Computed values

crystal; space group; method; theoretical bandgap [eV]
Ca3Mn3Sn2Ge; P-62m, no. 189; r²SCAN; 0.00